{"compound": "4H-SiC", "system": "-1% (10-10) biaxial strain", "method": "PET-MAD-S 1.6+D3(BJ) (machine-learned potential)", "E_strained − E_unstrained [meV per atom]": 3.460, "average in-plane normal stress (+ tensile, − compressive) [GPa]": -5.394}
{"compound": "ScCu2InO4", "space_group": "P-3m1", "system": "+2% biaxial strain in the (0001) plane, other dimensions held", "method": "DFT (PBEsol)", "E_strained − E_unstrained [meV per atom]": 8.474, "average in-plane normal stress (+ tensile, − compressive) [GPa]": 4.993}
{"compound": "otavite (CdCO3)", "system": "-2.4% (10-10) biaxial strain", "method": "PET-OMat-S (machine-learned potential)", "E_strained − E_unstrained [meV per atom]": 5.440, "average in-plane normal stress (+ tensile, − compressive) [GPa]": -3.026}
{"compound": "Ti2Nb2MoN5", "space_group": "Cm, No. 8", "system": "+3.6% (001) biaxial strain", "method": "PET-OMAD-S (machine-learned potential)", "E_strained − E_unstrained [meV per atom]": 32.80, "average in-plane normal stress (+ tensile, − compressive) [GPa]": 14.04}
{"compound": "hcp Ru", "space_group": "P63/mmc", "system": "+1% biaxial strain in the (0001) plane", "method": "PET-OMat-S (machine-learned potential)", "E_strained − E_unstrained [meV per atom]": 5.289, "average in-plane normal stress (+ tensile, − compressive) [GPa]": 5.916}
{"compound": "In5GaSb6", "space_group": "Pm, No. 6", "system": "uniaxially strained by +1.2% along [010]", "method": "PET-OMAD-S (machine-learned potential)", "E_strained − E_unstrained [meV per atom]": 0.810, "stress along the uniaxial loading direction (positive for tension) [GPa]": 0.642}
{"compound": "GaAl2N3", "space_group": "P3m1, No. 156", "system": "+2% (11-20) biaxial strain", "method": "DFT (PBEsol)", "E_strained − E_unstrained [meV per atom]": 11.32, "average in-plane normal stress (+ tensile, − compressive) [GPa]": 8.362}
{"compound": "Au2Ni3Sn2", "space_group": "Cm, No. 8", "system": "uniaxially strained by -1.6% along [010]", "method": "PET-OMat-S (machine-learned potential)", "E_strained − E_unstrained [meV per atom]": 1.029, "stress along the uniaxial loading direction (positive for tension) [GPa]": -1.215}